DFT results

The (Sn_{In} + Zn_{Ga}) complex in indium gallium zinc oxide (InGaZnO4) in P2/m (Ga and Zn ordered in rows, charge +1, spin 1/2, on the In site with 6 O at a mean 2.19 Å, about Cs symmetry, nucleus: In with 6 O at 2.15 to 2.25 Å, 3.14 Å from the atom with the most spin) was studied in PBEsol on HSE06 geometries (remark: not a gapped ground state in this method), where its quadrupole coupling eQVzz/h of ¹¹⁵In equals 186 MHz and its net spin on the atom (in its Voronoi cell) equals -0.001 electrons.
Within r2SCAN on HSE06 geometries, Na on In's site in bixbyite In2O3 in Ia-3 (charge -1, spin 1/2, on the In site with 6 O at a mean 2.18 Å, about C1 symmetry, nucleus: In with 6 O at 2.15 to 2.22 Å, 4.54 Å from the atom with the most spin) (remark: this charge is never the stable one) is found to have a quadrupole coupling eQVzz/h of ¹¹⁵In of 143 MHz and a net spin on the atom (in its Voronoi cell) of 0.000 electrons.